First-principles data

Task: estimate the DFT (r2SCAN) result for Si2(CN2)N2 (Aea2) (remark: elastically unstable).
Answer: elastic stiffness constant C44 -8.0 GPa, elastic stiffness constant C55 88.2 GPa and elastic stiffness constant C66 -8.0 GPa

Q: What does r2SCAN+rVV10 give for triclinic C24H30B2N2O2 (#2)?
A: The elastic stiffness constant C44 is 5.8 GPa, the elastic stiffness constant C55 is 8.5 GPa, the elastic stiffness constant C66 is 7.4 GPa, the elastic stiffness constant C14 is 1.6 GPa, the elastic stiffness constant C15 is -4.4 GPa and the elastic stiffness constant C16 is 0.0 GPa.

Task: estimate the DFT (r2SCAN) result for monoclinic intermetallic Rh3Sn4 (#12).
Answer: elastic stiffness constant C46 19.2 GPa

Q: What does DFT (r2SCAN) give for orthorhombic intermetallic ScZr3 (#25)?
A: The elastic stiffness constant C11 is 153 GPa, the elastic stiffness constant C12 is 52.0 GPa, the elastic stiffness constant C13 is 48.0 GPa, the elastic stiffness constant C22 is 153 GPa, the elastic stiffness constant C23 is 52.5 GPa and the elastic stiffness constant C33 is 151 GPa.